Computed values

Compound; Space group; System; Functional; Result
InGe; Fd-3m; -; HISS+SOC; density of states N(E) averaged over approximately E_F ± 0.2 eV 0.420 states/eV per atom
Al2NP; P3m1; -0.5% biaxial strain in the (0001) plane; HSE06 hybrid DFT; calculated band gap 0.60 eV
Nb5Mo3; P4/mmm; at 1.5 GPa; HSE06 hybrid DFT; density of states N(E) averaged over approximately E_F ± 0.2 eV 0.702 states/eV per atom
CsCl-type LiHg; Pm-3m; -; DFT (PBEsol); "density of states N(E) averaged over approximately E_F ± 0.2 eV 0.299 states/eV per atom; ⟨v_F⟩ 11.96 10⁵ m/s; shear modulus (VRH average) 19.82 GPa; Young's modulus (Voigt–Reuss–Hill average) 50.92 GPa; elastic modulus C11 52.18 GPa; elastic modulus C12 33.02 GPa"
Ta2WNi; P4/mmm; -; r2SCAN meta-GGA; "density ρ 16.07 g/cm3; average distance from each atom to its closest neighbor 2.720 Å; a-axis lattice constant 3.216 Å; lattice constant c 6.040 Å; mean Ta-site bond distance (CN = 14) 2.910 Å"
Al2C; P63/mmc; -; HSE06+D3(BJ); min. optical phonon freq. at Γ (imag. as negative) 78.91 1/cm
Pt2Ag5; C2/m; -; DFT (PBEsol); Debye temperature from elastic wave velocities 244.5 K
MgP2O6; P-31m; on the lattice of MgAs2O6; DFT (PBEsol); min. optical phonon freq. at Γ (imag. as negative) 179.5 1/cm